Computed values

At the DFT-PBEsol level, a neutral missing Au atom (v_Au) (site 4 of 4) in AlAu₈Pd₂ [P1̄] (33-atom cell) shows a density of states within about 0.4 eV of the Fermi level of 0.368 states/eV per atom. At the DFT-PBEsol level, a neutral Ge vacancy (5-fold site) in Ca2Cu4AlGe3 [P-4m2] (30-atom cell) shows a density of states within about 0.4 eV of the Fermi level of 0.406 states/eV per atom.